Calculated properties

DFT-LDA run on C18H8B2N4O4 in P-1, No. 2, at 3 gigapascals (remark: doubtful: the gap is so narrow that the bands may be inverted) finished: average electron effective mass = 1.88 mₑ
DFT (PBEsol) run on ZrFeCoIn in F-43m, No. 216 finished: cell volume per atom = 14.7 A^3/atom
HSE06 hybrid DFT run on Sn4Hg2S3Te3 in Pm, No. 6, at 4 gigapascals finished: calculated minimum direct energy gap = 0.904 eV
EAM (force field) run on Ag7Cu in Pmmm, No. 47 finished: lowest zone-center optical phonon frequency (negative if imaginary) = 61.34 cm⁻¹
DFT (PBEsol) run on Co2AgSi4 in R-3m, No. 166 (remark: without LO-TO splitting) finished: ω_max(Γ) = 381 cm⁻¹
HSE06 hybrid DFT run on LiAgC2 in P-6m2, +1.5% biaxial strain in the (0001) plane finished: cell volume per atom = 17.4 A^3/atom
DFT (PBEsol) run on Hf2ZnAl in Pmmm, No. 47 finished: cell volume per atom = 17.8 A^3/atom
HSE06 hybrid DFT run on V5Pb in Cmmm, No. 65 finished: bulk modulus K = 179 GPa